Relaxed structures from a DFT study of Ge on As's site at the B core of the 90° Shockley partial in BAs (F-43m)

They can include metastable forms and reference structures, such as a clean host or a free molecule. Learned potentials proposed many of the starting structures, and made any amorphous part.

The defect in the dipole's cell (As287B288Ge, charge +1), relaxed in r2SCAN:
576
Lattice="16.5858 -16.6472 0.0114 18.557 16.6472 -0.0169 0 0 13.5337" pbc="T T T"
As 17.326 -14.203 0.024
B 19.239 -13.495 0.023
As 13.284 -11.436 0.019
As 19.151 -11.423 0.016
B 15.237 -10.735 0.02
B 21.069 -10.705 0.01
As 9.281 -8.669 0.021
As 15.202 -8.651 0.015
As 21.039 -8.652 0.008
B 11.254 -7.955 0.006
B 17.161 -7.964 0.013
As 17.179 -5.887 0.012
As 22.987 -5.921 0.003
B 24.933 -5.266 0.019
B 7.262 -5.164 0.015
B 13.261 -5.165 0.013
B 19.144 -5.203 0.008
As 24.965 -3.213 0.029
As 13.348 -3.073 0.014
As 19.226 -3.129 0.008
B 21.198 -2.451 0
B 3.213 -2.429 0.025
B 15.361 -2.414 0.004
As 15.58 -0.338 0.019
B 0.984 0.356 0.032
B 17.563 0.353 0.002
As 17.798 2.425 0.007
As 29.995 2.379 0.018
As 6.486 2.489 0.001
As 12.071 2.549 0.015
B 25.824 3.016 0.036
B 19.786 3.119 0.005
B 31.936 3.13 0.012
B 14.006 3.177 0.006
As 25.849 5.137 0.018
As 14.081 5.228 0.006
As 19.892 5.195 0.006
B 16.024 5.903 0.005
B 21.874 5.876 0.009
B 27.839 5.85 0.007
As 10.252 7.973 -0.008
As 16.055 7.964 0.005
As 21.907 7.964 0.007
B 12.191 8.632 0.013
B 17.995 8.66 0.003
B 23.876 8.658 0.013
As 12.183 10.673 0.031
As 17.977 10.732 0.002
As 23.863 10.758 0.006
B 14.104 11.371 -0.004
B 19.914 11.433 0.002
As 19.836 13.51 0.002
B 15.941 14.178 -0.006
B 26.906 -2.585 0.109
As 2.986 -0.337 0.063
B 6.742 0.395 0.068
B 11.62 0.563 0.282
As 27.213 -0.589 0.412
B 9.959 0.545 0.964
As 29.49 -0.557 1.545
As 9.321 2.539 1.529
Ge 10.312 -2.966 1.576
B 7.364 5.956 1.644
As 14.406 -14.211 1.712
B 16.333 -13.499 1.715
As 16.235 -11.425 1.71
As 22.037 -11.4 1.692
B 12.255 -10.777 1.71
B 18.172 -10.73 1.707
As 12.235 -8.66 1.703
As 18.136 -8.658 1.703
As 23.933 -8.656 1.679
B 8.284 -7.961 1.713
B 14.211 -7.963 1.708
B 20.079 -7.964 1.701
B 25.875 -8.011 1.695
As 25.874 -5.98 1.704
As 14.228 -5.867 1.707
As 20.095 -5.899 1.7
As 8.297 -5.832 1.701
B 16.213 -5.191 1.706
B 22.045 -5.223 1.696
B 10.272 -5.123 1.673
As 22.113 -3.154 1.697
As 4.244 -3.102 1.718
As 16.296 -3.11 1.707
B 29.701 -2.584 1.697
B 24.065 -2.495 1.714
B 6.202 -2.368 1.725
B 18.287 -2.427 1.699
B 12.377 -2.345 1.682
As 18.484 -0.353 1.689
As 24.239 -0.41 1.682
B 20.486 0.341 1.666
B 33.23 0.348 1.685
B 14.702 0.373 1.724
As 14.909 2.445 1.698
As 20.746 2.411 1.689
As 3.637 2.454 1.707
B 28.871 2.986 1.706
B 16.869 3.129 1.7
B 22.781 3.075 1.692
B 5.516 3.191 1.686
B 11.179 3.288 1.68
As 28.827 5.127 1.698
As 16.97 5.2 1.696
As 22.859 5.167 1.697
As 11.204 5.301 1.689
B 24.858 5.834 1.718
B 13.143 5.927 1.696
B 18.93 5.893 1.697
As 13.158 7.968 1.704
As 18.967 7.969 1.696
As 24.876 7.956 1.705
B 15.09 8.652 1.697
B 20.925 8.664 1.697
As 15.072 10.709 1.697
As 20.91 10.748 1.696
B 16.993 11.417 1.693
B 22.864 11.457 1.697
As 16.918 13.486 1.687
B 18.829 14.199 1.692
As 18.615 16.292 1.697
B 27.804 -5.325 1.753
As 27.799 -3.296 1.798
As 12.747 -0.279 1.756
B 3.962 0.375 1.766
As 26.739 2.316 1.777
As 6.03 -0.27 1.857
B 26.194 0.283 1.94
As 9.862 -0.234 2.992
B 8.351 3.262 3.25
B 9.364 -2.326 3.312
As 32.277 -0.383 3.344
B 23.305 0.303 3.344
B 30.235 0.311 3.317
As 8.33 5.293 3.318
As 17.329 -14.203 3.405
B 19.241 -13.491 3.406
As 13.28 -11.443 3.4
As 19.149 -11.425 3.398
B 15.235 -10.74 3.4
B 21.071 -10.723 3.391
As 9.279 -8.675 3.401
As 15.202 -8.656 3.397
As 21.037 -8.666 3.389
B 11.251 -7.951 3.397
B 17.161 -7.968 3.395
B 22.969 -7.987 3.376
As 17.18 -5.891 3.393
As 22.973 -5.946 3.385
As 11.253 -5.826 3.367
B 24.914 -5.323 3.39
B 13.25 -5.153 3.399
B 19.142 -5.204 3.391
B 7.305 -5.112 3.399
As 24.929 -3.302 3.397
As 30.64 -3.21 3.408
As 13.313 -3.052 3.394
As 19.224 -3.131 3.388
As 7.292 -2.968 3.398
B 3.197 -2.433 3.401
B 15.343 -2.408 3.407
B 21.188 -2.448 3.385
As 21.352 -0.371 3.37
As 2.97 -0.341 3.413
As 15.559 -0.332 3.436
B 0.993 0.358 3.391
B 11.792 0.391 3.431
B 17.568 0.353 3.408
As 17.802 2.426 3.391
As 23.716 2.364 3.414
As 29.964 2.387 3.379
As 6.465 2.547 3.391
As 12.038 2.484 3.367
B 13.984 3.141 3.388
B 19.793 3.116 3.385
B 31.924 3.12 3.379
As 25.843 5.131 3.435
As 14.069 5.209 3.387
As 19.896 5.195 3.386
B 27.838 5.842 3.399
B 16.017 5.89 3.387
B 21.88 5.879 3.388
B 10.251 5.957 3.374
As 10.252 7.987 3.385
As 16.049 7.955 3.387
As 21.914 7.972 3.387
B 12.195 8.631 3.4
B 17.991 8.655 3.387
B 23.889 8.674 3.392
As 12.188 10.667 3.42
As 17.972 10.727 3.385
As 23.885 10.787 3.386
B 14.102 11.38 3.396
B 19.909 11.427 3.385
As 19.828 13.503 3.381
B 15.938 14.18 3.377
B 26.826 -2.598 3.506
B 25.813 3.009 3.478
B 6.919 0.548 3.674
As 26.515 -0.593 3.812
B 8.566 0.529 4.383
As 24.226 -0.568 4.929
As 9.201 2.515 4.927
As 10.283 -2.99 5.039
B 33.22 0.347 5.048
B 7.369 5.949 5.031
As 14.391 -14.215 5.091
B 16.325 -13.505 5.095
As 16.23 -11.43 5.093
As 22.035 -11.392 5.09
B 12.28 -10.748 5.093
B 18.168 -10.735 5.091
As 12.251 -8.65 5.084
As 18.131 -8.664 5.087
As 23.935 -8.656 5.065
B 8.287 -7.966 5.095
B 14.22 -7.956 5.088
B 20.073 -7.974 5.082
B 25.873 -7.995 5.086
As 25.874 -5.961 5.095
As 14.236 -5.866 5.082
As 20.086 -5.913 5.082
As 8.289 -5.839 5.088
B 27.808 -5.31 5.123
B 16.219 -5.192 5.086
B 22.031 -5.246 5.077
B 10.272 -5.126 5.069
As 22.082 -3.195 5.077
As 4.218 -3.12 5.09
As 16.309 -3.114 5.085
B 24.023 -2.582 5.073
B 29.66 -2.509 5.087
B 6.152 -2.374 5.085
B 18.296 -2.426 5.083
B 12.337 -2.349 5.111
As 18.497 -0.351 5.09
As 29.479 -0.412 5.056
B 20.476 0.346 5.071
B 3.843 0.372 5.119
B 14.581 0.372 5.14
As 14.89 2.441 5.089
As 20.733 2.418 5.082
As 3.633 2.461 5.087
B 16.863 3.122 5.081
B 22.751 3.097 5.084
B 28.952 3.088 5.098
B 5.521 3.21 5.088
B 11.134 3.17 5.056
As 11.18 5.234 5.06
As 16.966 5.197 5.08
As 22.849 5.182 5.085
As 28.877 5.178 5.086
B 13.124 5.896 5.079
B 18.929 5.887 5.079
B 24.846 5.858 5.103
As 13.149 7.948 5.087
As 18.965 7.964 5.078
As 24.871 7.968 5.088
B 15.086 8.636 5.079
B 20.923 8.656 5.08
As 15.074 10.692 5.078
As 20.904 10.739 5.077
B 16.992 11.415 5.076
B 22.855 11.443 5.077
As 16.922 13.489 5.071
B 18.836 14.2 5.073
As 18.629 16.293 5.06
As 27.798 -3.277 5.159
As 5.794 -0.287 5.165
As 12.499 -0.258 5.234
As 26.985 2.349 5.166
B 27.53 0.305 5.327
As 8.67 -0.263 6.4
B 9.145 -2.339 6.678
As 21.432 -0.38 6.728
As 32.355 -0.375 6.749
B 23.484 0.304 6.7
B 30.413 0.305 6.717
As 23.755 2.373 6.745
B 8.347 3.244 6.658
As 8.323 5.278 6.714
As 17.325 -14.203 6.79
B 19.239 -13.495 6.789
As 13.285 -11.439 6.787
As 19.151 -11.424 6.783
B 15.237 -10.735 6.787
B 21.069 -10.705 6.776
As 9.281 -8.673 6.787
As 15.202 -8.652 6.782
As 21.039 -8.652 6.774
B 11.254 -7.96 6.773
B 17.161 -7.965 6.781
B 22.977 -7.969 6.76
As 17.18 -5.888 6.779
As 22.987 -5.92 6.77
As 11.27 -5.846 6.753
B 24.933 -5.266 6.786
B 7.258 -5.17 6.781
B 13.263 -5.172 6.776
B 19.144 -5.203 6.776
As 24.966 -3.213 6.796
As 30.642 -3.226 6.763
As 7.189 -3.073 6.772
As 13.342 -3.083 6.77
As 19.227 -3.129 6.775
B 21.199 -2.452 6.767
B 3.21 -2.429 6.793
B 15.357 -2.414 6.774
As 2.985 -0.338 6.829
As 15.576 -0.339 6.786
B 0.984 0.356 6.799
B 6.739 0.391 6.839
B 17.561 0.352 6.769
As 17.796 2.424 6.774
As 29.995 2.378 6.785
As 6.488 2.487 6.77
As 12.07 2.551 6.787
B 25.824 3.015 6.804
B 19.785 3.118 6.772
B 31.936 3.13 6.779
B 14.005 3.177 6.774
As 25.849 5.136 6.785
As 14.081 5.227 6.774
As 19.891 5.194 6.773
B 27.839 5.848 6.774
B 10.25 5.937 6.75
B 16.023 5.903 6.772
B 21.873 5.876 6.777
As 10.252 7.972 6.758
As 16.054 7.963 6.773
As 21.906 7.963 6.775
B 12.191 8.632 6.78
B 17.995 8.66 6.77
B 23.875 8.656 6.78
As 12.183 10.673 6.797
As 17.976 10.731 6.769
As 23.859 10.755 6.773
B 14.104 11.371 6.763
B 19.912 11.432 6.77
As 19.833 13.51 6.77
B 15.94 14.178 6.76
B 26.906 -2.585 6.875
B 11.61 0.566 7.053
As 27.213 -0.589 7.179
B 9.953 0.557 7.75
As 29.49 -0.557 8.312
As 9.324 2.539 8.295
As 23.933 -8.655 8.444
B 10.281 -5.123 8.424
As 10.306 -3.001 8.36
B 12.388 -2.353 8.448
As 24.239 -0.41 8.449
B 20.486 0.341 8.433
B 11.179 3.297 8.449
B 7.363 5.958 8.409
As 14.406 -14.212 8.479
B 16.333 -13.499 8.481
As 16.235 -11.425 8.476
As 22.038 -11.399 8.458
B 12.255 -10.778 8.477
B 18.172 -10.73 8.474
As 12.236 -8.664 8.47
As 18.136 -8.658 8.47
B 8.29 -7.961 8.48
B 14.211 -7.965 8.475
B 20.079 -7.964 8.467
B 25.875 -8.01 8.461
As 25.874 -5.979 8.471
As 14.23 -5.87 8.473
As 20.095 -5.899 8.466
As 8.291 -5.834 8.468
B 27.804 -5.324 8.52
B 16.213 -5.193 8.472
B 22.046 -5.223 8.463
As 22.114 -3.155 8.464
As 4.24 -3.102 8.486
As 16.296 -3.112 8.473
B 29.701 -2.584 8.464
B 24.066 -2.495 8.48
B 6.196 -2.367 8.498
B 18.287 -2.427 8.466
As 18.484 -0.353 8.456
As 12.733 -0.28 8.529
B 33.229 0.348 8.452
B 3.96 0.375 8.533
B 14.698 0.365 8.49
As 26.739 2.315 8.544
As 14.904 2.442 8.467
As 20.746 2.411 8.456
As 3.637 2.454 8.473
B 28.871 2.985 8.473
B 16.866 3.126 8.467
B 22.781 3.075 8.459
B 5.515 3.193 8.452
As 28.827 5.124 8.465
As 16.968 5.198 8.464
As 22.859 5.168 8.464
As 11.205 5.304 8.457
B 24.859 5.835 8.485
B 13.143 5.931 8.464
B 18.929 5.891 8.464
As 13.159 7.969 8.471
As 18.966 7.968 8.463
As 24.878 7.957 8.472
B 15.09 8.654 8.464
B 20.924 8.663 8.464
As 15.073 10.71 8.464
As 20.909 10.747 8.463
B 16.993 11.418 8.46
B 22.862 11.457 8.465
As 16.917 13.486 8.454
B 18.826 14.2 8.459
As 18.615 16.292 8.464
As 27.799 -3.295 8.565
As 6.027 -0.268 8.628
B 26.195 0.282 8.706
As 9.85 -0.232 9.786
B 8.346 3.271 10.014
B 22.97 -7.988 10.143
As 11.258 -5.827 10.143
B 9.403 -2.3 10.059
As 21.353 -0.372 10.137
As 32.277 -0.382 10.111
B 23.305 0.303 10.111
B 30.235 0.311 10.084
As 29.965 2.387 10.146
As 12.032 2.483 10.136
B 31.925 3.12 10.147
As 8.33 5.296 10.082
B 10.251 5.962 10.141
As 19.825 13.503 10.148
B 15.937 14.18 10.145
As 17.329 -14.202 10.172
B 19.24 -13.491 10.173
As 13.28 -11.443 10.167
As 19.149 -11.425 10.165
B 15.235 -10.74 10.167
B 21.07 -10.722 10.157
As 9.279 -8.677 10.169
As 15.202 -8.656 10.164
As 21.037 -8.666 10.156
B 17.161 -7.968 10.162
B 11.249 -7.948 10.158
As 17.18 -5.891 10.16
As 22.973 -5.946 10.152
B 24.915 -5.322 10.157
B 13.253 -5.156 10.167
B 19.143 -5.204 10.158
B 7.308 -5.108 10.169
As 24.93 -3.302 10.164
As 30.64 -3.21 10.175
As 13.313 -3.06 10.173
As 19.226 -3.131 10.154
As 7.295 -2.97 10.161
B 3.193 -2.433 10.168
B 15.344 -2.407 10.17
B 21.189 -2.448 10.152
As 2.967 -0.34 10.18
As 15.559 -0.333 10.203
B 0.992 0.358 10.158
B 11.791 0.395 10.205
B 17.569 0.353 10.173
As 17.801 2.425 10.157
As 23.716 2.364 10.181
As 6.463 2.555 10.157
B 25.814 3.009 10.245
B 13.98 3.142 10.156
B 19.793 3.116 10.152
As 25.843 5.13 10.202
As 14.068 5.208 10.154
As 19.896 5.195 10.153
B 27.839 5.842 10.165
B 16.015 5.89 10.155
B 21.88 5.879 10.155
As 10.252 7.989 10.152
As 16.049 7.955 10.154
As 21.915 7.973 10.154
B 12.195 8.634 10.167
B 17.99 8.655 10.154
B 23.89 8.675 10.159
As 12.189 10.668 10.187
As 17.972 10.727 10.152
As 23.886 10.787 10.153
B 14.102 11.381 10.163
B 19.908 11.428 10.153
B 26.827 -2.597 10.273
B 6.916 0.559 10.448
As 26.515 -0.593 10.579
B 8.562 0.552 11.155
As 24.226 -0.568 11.696
As 9.193 2.521 11.693
As 23.936 -8.656 11.832
B 20.073 -7.973 11.849
As 20.086 -5.913 11.849
B 22.031 -5.247 11.844
B 10.274 -5.118 11.84
As 22.082 -3.196 11.844
As 10.288 -2.991 11.809
B 24.023 -2.582 11.84
B 18.297 -2.426 11.847
As 29.479 -0.412 11.823
B 20.477 0.347 11.837
B 33.22 0.347 11.815
As 20.734 2.418 11.849
B 16.862 3.122 11.848
B 11.13 3.174 11.823
As 11.179 5.235 11.827
As 16.966 5.197 11.846
B 7.369 5.949 11.797
B 13.123 5.897 11.846
B 18.929 5.887 11.846
As 18.966 7.964 11.845
B 15.086 8.636 11.846
B 20.923 8.656 11.846
As 15.074 10.692 11.845
As 20.905 10.74 11.843
B 16.992 11.416 11.843
B 22.856 11.444 11.844
As 16.922 13.49 11.838
B 18.835 14.2 11.84
As 18.628 16.293 11.827
As 14.391 -14.214 11.858
B 16.325 -13.505 11.863
As 16.23 -11.43 11.86
As 22.035 -11.39 11.857
B 12.279 -10.745 11.859
B 18.168 -10.735 11.858
As 18.131 -8.663 11.855
As 12.251 -8.645 11.85
B 8.288 -7.963 11.861
B 14.219 -7.955 11.855
B 25.873 -7.994 11.853
As 25.874 -5.961 11.862
As 14.236 -5.865 11.854
As 8.291 -5.837 11.857
B 27.809 -5.31 11.89
B 16.219 -5.191 11.853
As 27.798 -3.277 11.927
As 4.219 -3.12 11.851
As 16.31 -3.114 11.851
B 29.661 -2.508 11.855
B 6.152 -2.371 11.851
B 12.34 -2.351 11.886
As 18.498 -0.351 11.856
As 5.792 -0.286 11.933
B 3.841 0.373 11.885
B 14.583 0.371 11.908
As 26.986 2.349 11.933
As 14.89 2.44 11.855
As 3.632 2.461 11.854
B 22.751 3.098 11.851
B 28.953 3.089 11.865
B 5.518 3.213 11.854
As 22.849 5.182 11.851
As 28.877 5.179 11.853
B 24.846 5.859 11.869
As 13.149 7.948 11.853
As 24.873 7.969 11.856
As 12.505 -0.261 12
B 27.53 0.306 12.094
As 8.666 -0.26 13.149
B 9.149 -2.327 13.445
B 8.344 3.247 13.424
B 22.977 -7.971 13.528
As 11.266 -5.833 13.532
As 30.642 -3.226 13.53
As 7.199 -3.064 13.531
As 21.431 -0.38 13.495
As 32.355 -0.375 13.516
B 23.484 0.304 13.467
B 30.413 0.305 13.484
As 23.755 2.373 13.512
As 8.322 5.28 13.484
B 10.25 5.937 13.517
